First-principles data

According to r²SCAN, an O atom (bonded to 1 In and 3 Zn; 3.57 Å from the defect) at interstitial H (charge -1; as a hydroxyl; nearest metals Zn at 2.3 Å, Zn at 2.4 Å, Zn at 2.5 Å, In at 2.5 Å and Zn at 2.7 Å) in amorphous mixed oxide of indium, gallium and zinc in the atomic proportions 2:1:3 (remark: such values missed their lab check; a learned potential made the glass; it may ionize in a larger cell; metals trap two of the electrons, and in HSE06 such forms are almost never as stable as charge +1; includes a lasting rearrangement of the glass) has a ¹⁷O quadrupolar coupling constant C_Q of -3.00 MHz and a η (EFG) of 0.36.
At the r²SCAN level, an O atom (bonded to 1 Ga and 2 Zn; 3.20 Å from the defect) at an O vacancy holding one H (charge -1; as H on metal; the missing O was bonded to 1 Ga and 2 Zn; nearest metals Zn at 1.8 Å, Zn at 2.5 Å, Ga at 2.7 Å, Zn at 3.4 Å and Ga at 3.8 Å) in amorphous InGaZnO4 of low density (5.53 g/cm³) (remark: such values missed their lab check; a learned potential made the glass; metals trap two of the electrons, and in HSE06 such forms are almost never as stable as charge +1) shows a ¹⁷O quadrupolar coupling constant C_Q of 5.33 MHz and a η (EFG) of 0.41.
According to LAK on r2SCAN geometries, an O atom (bonded to 1 In and 2 Ga at 1.82 to 2.14 Å) in a-InGaO (In:Ga = 1:1) (defect-free, melt-quenched sample 3) (remark: such values missed their lab check; a learned potential made the glass) has a ¹⁷O quadrupolar coupling constant C_Q of 5.25 MHz.
At the HSE06 on r2SCAN geometries level, an O atom (bonded to 3 In at 2.05 to 2.13 Å) in amorphous mixed oxide of indium, gallium and zinc in the atomic proportions 3:1:2 (defect-free, melt-quenched sample 7) (remark: such values missed their lab check; a learned potential made the glass) shows a ¹⁷O quadrupolar coupling constant C_Q of 3.85 MHz.
At the HSE06 on r2SCAN geometries level, an O atom (bonded to 1 In and 2 Ga; 3.89 Å from the defect) at interstitial H (charge +1; as a hydroxyl; nearest metals Ga at 2.4 Å, In at 2.5 Å, Ga at 2.7 Å, Ga at 2.8 Å and In at 3.2 Å) in amorphous mixed oxide of indium, gallium and zinc in the atomic proportions 2:2:1 (remark: such values missed their lab check; a learned potential made the glass) shows a ¹⁷O quadrupolar coupling constant C_Q of 4.78 MHz.
At the r2SCAN with semicore states level, an O atom (bonded to 2 In and 2 Zn at 2.02 to 2.20 Å) in amorphous mixed oxide of indium, gallium and zinc in the atomic proportions 5:1:6 (defect-free, melt-quenched sample 4) (remark: such values missed their lab check; a learned potential made the glass) shows a ¹⁷O quadrupolar coupling constant C_Q of -3.40 MHz.
According to r²SCAN, an O atom (bonded to 4 In at 2.15 to 2.37 Å) in amorphous In2O3 (defect-free, quenched sample 2) (remark: such values missed their lab check; a learned potential made the glass) has a ¹⁷O quadrupolar coupling constant C_Q of -1.34 MHz and a η (EFG) of 0.27.
According to LAK on r2SCAN geometries, an O atom (bonded to 2 Ga and 1 Zn at 1.81 to 1.95 Å) in amorphous mixed oxide of indium, gallium and zinc in the atomic proportions 4:2:3 (defect-free, melt-quenched sample 1) (remark: such values missed their lab check; a learned potential made the glass) has a ¹⁷O quadrupolar coupling constant C_Q of 3.96 MHz.